* Ga₃Al₅PAs₇ [R3m], external pressure of 4.5 GPa: PBEsol+D3 calculated electronic band gap 1.14 eV